DFT results

[HSE06+D3] SeO2 (Pmc21), +2% biaxial strain in the (010) plane, other dimensions held: lowest photon energy hν with α ≥ 10 μm⁻¹ = 5.587 eV, R(589 nm) = 9.524 %, real part of the complex refractive index at 589 nm = 1.893, imaginary part of the refractive index at 589 nm = 0.000, real part of the complex refractive index at 193 nm = 2.364, imaginary part of the refractive index at 193 nm = 0.862; vs experimental value: unstrained SeO2 (P42/mbc): refractive index 1.76 (at 589 nm)
[DFT (PBEsol)] Sc3HfAg4 (P4/mmm, tetragonal): C33 = 118.9 GPa, C44 = 48.68 GPa, VRH Poisson's ratio = 0.379
[r2SCAN+D3(BJ)] Hf2Zr3Se4Te6 (Cm, monoclinic), uniaxial strain ε = -3% along [100]: a = 23.46 Å, b-axis lattice constant = 3.889 Å, unit-cell parameter c = 9.608 Å, mass density = 6.658 g/cm^3, mean nearest-neighbour distance = 2.742 Å, shortest bond length from Hf to its first coordination sphere = 2.658 Å
[DFT (r2SCAN)] Ti5Pb (Cmmm), +0.5% biaxial strain in the (001) plane: longest Ti–X distance (X = first-shell neighbor) = 3.113 Å, strain perpendicular to the (001) plane = -0.663 %
[hybrid DFT (HSE06)] Li3AcBi2 (P-3m1): electron band mass = 0.26 m_e
[DFT (r2SCAN)] InGa3Al3As7 (R3m, rhombohedral): formation energy = -0.51 eV/atom
[DFT (r2SCAN)] Heusler MnCo2Si, biaxially strained by -2% in the (111) plane: net spin moment = 1.25 μ_B/atom; vs experimental value: unstrained MnCo2Si (L2_1 Heusler, Fm-3m): saturation moment per atom 1.25 μB
[r2SCAN+SOC] Rb4ZrTiSb4 (I222): theoretical lowest direct bandgap = 0.464 eV
[PET-MAD-S 1.6 (machine-learned potential)] Hf4AlC2Se (P-6m2, hexagonal), biaxially strained by -0.75% in the (0001) plane: average volume per atom = 15.9 Å3/atom
[r2SCAN+D3(BJ)] Nb3Te2 (I4/mmm), +1.5% uniaxial strain along [110], other dimensions held: density of states within about 0.2 eV of the Fermi energy = 0.480 states/eV per atom, ΔE vs. the undeformed cell = 3.235 meV per atom, uniaxial stress σ (positive in tension) = 3.273 GPa
[hybrid DFT (HSE06)] BaNiCu2 (R3m, rhombohedral): theoretical bandgap = 0.00 eV
[DFT (r2SCAN)] AgAu3Pb (C2/c) (remark: doubtful: it relaxed to a cell whose proportions differ from the given one's by over 8%; without LO-TO splitting): ω_max(Γ) = 129 1/cm
[MACE-MPA-0 (machine-learned potential)] Ni3CuAl6 (P3m1): average volume per atom = 14.0 Å3/atom
[hybrid DFT (HSE06)] SnGe2C3Si2 (P1, triclinic), biaxially strained by -2.4% in the (001) plane: theoretical bandgap = 0.55 eV
[r2SCAN+rVV10] Nb2Ir2GaBi (I-42d, tetragonal) (remark: doubtful): orientationally averaged effective hole mass (harmonic average) = 0.525 m_e
[DFT (PBEsol)] La2In2Ge2O (I4/mmm, tetragonal): theoretical bandgap = 0.00 eV
[PET-MAD-S 1.6+D3(BJ) (machine-learned potential)] Ga2Te5 (Cmc21): formation energy = -0.29 eV/atom
[TPSSh] RbAu3S2 (C2/m): theoretical lowest direct bandgap = 2.262 eV
[DFT (PBEsol)] ordered Mg0.25Zn0.75O (Pmc21, orthorhombic), [010], [001] shear strain component = +4.5%: orientationally averaged effective hole mass (harmonic average) = 0.756 m_e, ΔE vs. the undeformed cell = 2.869 meV per atom, shear stress σs = 1.723 GPa
[DFT (r2SCAN)] KB2AsO6 (R-3, rhombohedral) (remark: doubtful): orientationally averaged effective hole mass (harmonic average) = 2.926 m_e
[DFT (PBEsol)] Nb4VRh5 (P4/mmm, tetragonal): formation energy = -0.42 eV/atom
[r2SCAN+D3(BJ)] SnS2 (R-3m), +1% biaxial strain in the (10-10) plane: electron band mass = 0.54 m_e
[DFT (PBEsol)] AuCd2GaS4 (I-42m, tetragonal): average volume per atom = 22.8 Å3/atom
[hybrid DFT (HSE06)] BaCuSeF (P4/nmm, tetragonal): theoretical lowest direct bandgap = 2.623 eV, orientationally averaged effective hole mass (harmonic average) = 0.725 m_e; vs experimental value: band gap 3.0 eV (298 K, bulk sample, undoped)